Computed values

| compound | case | method | remark | result |
|---|---|---|---|---|
| bare (110) face of tungsten | reaction HfCp(NMe2)3 → C11H22HfN3* + H* (by C-H scission; HfCp(NMe2)3 = (cyclopentadienyl)tris(dimethylamido)hafnium) at a full inhibitor layer of benzaldehyde (bound by benzaldehyde → C7H5O* + ½ H2; 2.0 per nm²), less one molecule per cell,, 1.48 nm² slab cell, gas phase at 10 Pa | transition-state theory on r2SCAN+rVV10 | not checked against measurements; an unconfirmed saddle; with estimated vibrations | log10(r$_{net}$ / s⁻¹) per site at 150 °C, competing reactions neglected 4.1; log10(r$_{net}$ / s⁻¹) per site at 250 °C, competing reactions neglected 4.1; log10(r$_{net}$ / s⁻¹) per site at 350 °C, competing reactions neglected 4.0 |
| amorphous SiO$_{2}$ film surface with an areal OH density of 4.1/nm² | reaction OH* + Si(OH)(OtBu)3 → C12H27O4Si* + H2O (Si(OH)(OtBu)3 = tris(tert-butoxy)(hydroxy)silane), 1.45 nm² slab cell, gas phase at 10 Pa | transition-state theory on HSE06-D3(BJ)//r2SCAN+rVV10 | r2SCAN+rVV10 missed its lab check on sticking probabilities; one patch of a glass that a learned potential made; the slab has a lower form; with estimated vibrations | log10(r$_{net}$ / s⁻¹) per site at 150 °C, competing reactions neglected -5.2; log10(r$_{net}$ / s⁻¹) per site at 250 °C, competing reactions neglected -2.6; log10(r$_{net}$ / s⁻¹) per site at 350 °C, competing reactions neglected -2.6; log10(r$_{net}$ / s⁻¹) per site at 450 °C, competing reactions neglected -2.7 |
| bare Cu(111) | reaction BuPO3H2 → O2P(OH)Bu* + H* (by O-H scission; BuPO3H2 = butylphosphonic acid), 1.48 nm² cell, gas at 10 Pa | transition-state theory on r2SCAN+rVV10 | this method missed its lab check on sticking probabilities; assumes that the H is carried off | log10(r$_{net}$ / s⁻¹) per site at 150 °C, competing reactions neglected 4.3; log10(r$_{net}$ / s⁻¹) per site at 250 °C, competing reactions neglected 4.3; log10(r$_{net}$ / s⁻¹) per site at 350 °C, competing reactions neglected 4.2; log10(r$_{net}$ / s⁻¹) per site at 450 °C, competing reactions neglected 4.1 |
| Cu native-oxide surrogate, Cu$_{2}$O(100) with 5.6 bridging OH per square nanometer | reaction O-H* + HfCl4 → O-HfCl3* + HCl at a full inhibitor layer of acetylacetone (enol) (bound by Hacac + OH* → C5H7O2* + H2O; 2.8 per nm²), 1.43 nm² slab cell, gas phase at 10 Pa | transition-state theory on optB88-vdW//r2SCAN+rVV10 | not checked against measurements; with estimated vibrations | log10(r$_{net}$ / s⁻¹) per site at 150 °C, competing reactions neglected -8.1; log10(r$_{net}$ / s⁻¹) per site at 250 °C, competing reactions neglected -6.7; log10(r$_{net}$ / s⁻¹) per site at 350 °C, competing reactions neglected -5.7 |
| TiN(111) slab with F adatoms filling all the positions that would continue the N sublattice | reaction Ru(tmm)(CO)3 → Ru(tmm)(CO)2* + CO (Ru(tmm)(CO)3 = tricarbonyl(trimethylenemethane)ruthenium), 0.93 nm² slab cell, gas phase at 10 Pa | transition-state theory on r2SCAN+rVV10 | this method missed its lab check on sticking probabilities; a higher saddle may lie on the way | log10(r$_{net}$ / s⁻¹) per site at 150 °C, competing reactions neglected -17.4; log10(r$_{net}$ / s⁻¹) per site at 250 °C, competing reactions neglected -13.9; log10(r$_{net}$ / s⁻¹) per site at 350 °C, competing reactions neglected -11.5; log10(r$_{net}$ / s⁻¹) per site at 450 °C, competing reactions neglected -9.7 |
| amorphous Si$_{3}$N$_{4}$ film surface with NH$_{2}$ and NH site densities of 4.3 and 4.3 nm⁻², respectively | reaction [CHO2]* + MoO2Cl2 → Cl* + [CHO2]MoO2Cl at a full inhibitor layer of HCOOH (bound by HCOOH + NH2* → CHO2* + NH3; 4.3 per nm²), less one molecule per cell,, 1.16 nm² slab cell, gas phase at 10 Pa | transition-state theory on rev-vdW-DF2//r2SCAN+rVV10 | not checked against measurements; an unconfirmed saddle; its edge-sharing tetrahedra may be unusually reactive; one patch of a glass that a learned potential made; the separated products may be too high; the slab has a lower form; with estimated vibrations | log10(r$_{net}$ / s⁻¹) per site at 250 °C, competing reactions neglected -6.7; log10(r$_{net}$ / s⁻¹) per site at 400 °C, competing reactions neglected -5.2; log10(r$_{net}$ / s⁻¹) per site at 550 °C, competing reactions neglected -4.2 |
| amorphous HfO$_{2}$ film surface with an areal OH density of 6.7/nm² | reaction O-[C3H9Si]* + Hf(MeCp)2Me2 → O-Hf(MeCp)2Me* + [C3H9Si]Me (Hf(MeCp)2Me2 = dimethylbis(methylcyclopentadienyl)hafnium) at a full inhibitor layer of (dimethylamino)trimethylsilane (bound by SiMe3(NMe2) + H* → SiC3H9* + C2H7N; 2.5 per nm²), less one molecule per cell,, 1.19 nm² slab cell, gas phase at 10 Pa | transition-state theory on HSE06-D3(BJ)//r2SCAN+rVV10 | not checked against measurements; a higher saddle may lie on the way; an unconfirmed saddle; one patch of a glass that a learned potential made; with estimated vibrations | log10(r$_{net}$ / s⁻¹) per site at 150 °C, competing reactions neglected -30.7; log10(r$_{net}$ / s⁻¹) per site at 250 °C, competing reactions neglected -25.2; log10(r$_{net}$ / s⁻¹) per site at 350 °C, competing reactions neglected -21.6 |
| hydroxylated monoclinic ZrO$_{2}$($\bar{1}$11) with 4.5 bridging OH nm⁻² | reaction C3H9Si* + H2O → C3H10OSi + H* at a full inhibitor layer of (dimethylamino)trimethylsilane (bound by SiMe3(NMe2) + H* → SiC3H9* + C2H7N; 3.0 per nm²), 1.33 nm² slab cell, gas phase at 10 Pa | transition-state theory on r2SCAN+rVV10 | this method missed its lab check on layers' densities and losses; a lower path may exist; with estimated vibrations | log10(r$_{net}$ / s⁻¹) per site at 150 °C, competing reactions neglected -5.6; log10(r$_{net}$ / s⁻¹) per site at 250 °C, competing reactions neglected -4.5; log10(r$_{net}$ / s⁻¹) per site at 350 °C, competing reactions neglected -3.8; log10(r$_{net}$ / s⁻¹) per site at 450 °C, competing reactions neglected -3.3 |
| bare (0001) face of ruthenium | reaction Ru(chd)(CO)3 → Ru(chd)(CO)2* + CO* (Ru(chd)(CO)3 = tricarbonyl(1,3-cyclohexadiene)ruthenium) at a full inhibitor layer of (dimethylamino)trimethylsilane (bound by SiMe3(NMe2) → SiC5H14N* + ½ H2; 1.9 per nm²), less one molecule per cell,, 1.57 nm² slab cell, gas phase at 10 Pa | transition-state theory on rev-vdW-DF2//r2SCAN+rVV10 | not checked against measurements; the inhibitors move aside, over an unknown barrier; with estimated vibrations | log10(r$_{net}$ / s⁻¹) per site at 150 °C, competing reactions neglected 4.2; log10(r$_{net}$ / s⁻¹) per site at 250 °C, competing reactions neglected 4.1; log10(r$_{net}$ / s⁻¹) per site at 350 °C, competing reactions neglected 4.1 |
| amorphous Al$_{2}$O$_{3}$ film surface with an areal OH density of 7.2/nm² | reaction Mo(MeCp)(CO)2(NO) → Mo(MeCp)(CO)(NO)* + CO (Mo(MeCp)(CO)2(NO) = dicarbonyl(methylcyclopentadienyl)(nitrosyl)molybdenum), 1.11 nm² slab cell, gas phase at 10 Pa | transition-state theory on optB88-vdW//r2SCAN+rVV10 | r2SCAN+rVV10 missed its lab check on sticking probabilities; one patch of a glass that a learned potential made; the slab has a lower form | log10(r$_{net}$ / s⁻¹) per site at 150 °C, competing reactions neglected -3.9; log10(r$_{net}$ / s⁻¹) per site at 250 °C, competing reactions neglected -3.6; log10(r$_{net}$ / s⁻¹) per site at 350 °C, competing reactions neglected -3.4; log10(r$_{net}$ / s⁻¹) per site at 450 °C, competing reactions neglected -3.3 |
| bare (110) face of molybdenum | reaction Mo(PhEt)2 → C16H19Mo* + H* (by C-H scission; Mo(PhEt)2 = bis(ethylbenzene)molybdenum) at a full inhibitor layer of bis(dimethylamino)dimethylsilane (bound by SiMe2(NMe2)2 → SiC6H17N2* + ½ H2; 2.0 per nm²), less one molecule per cell,, 1.54 nm² slab cell, gas phase at 10 Pa | transition-state theory on optB88-vdW//r2SCAN+rVV10 | not checked against measurements; a by-product's leaving isn't counted; a spectator ligand has slipped on or left its metal; a structure isn't fully relaxed; assumes that the H is carried off; with estimated vibrations | log10(r$_{net}$ / s⁻¹) per site at 150 °C, competing reactions neglected 4.2; log10(r$_{net}$ / s⁻¹) per site at 250 °C, competing reactions neglected 4.1; log10(r$_{net}$ / s⁻¹) per site at 350 °C, competing reactions neglected 4.1 |
| bare (111) face of platinum | reaction MoCl5 → MoCl4* + Cl* at a full inhibitor layer of acetylacetone (enol) (bound by Hacac → C5H7O2* + ½ H2; 2.4 per nm²), less one molecule per cell,, 1.67 nm² slab cell, gas phase at 10 Pa | transition-state theory on optB88-vdW//r2SCAN+rVV10 | not checked against measurements; its electronic state is in doubt; the product can fall back, so it assumes a further step that takes 1 s; with estimated vibrations | log10(r$_{net}$ / s⁻¹) per site at 250 °C, competing reactions neglected -0.3; log10(r$_{net}$ / s⁻¹) per site at 400 °C, competing reactions neglected -0.1; log10(r$_{net}$ / s⁻¹) per site at 550 °C, competing reactions neglected -0.3 |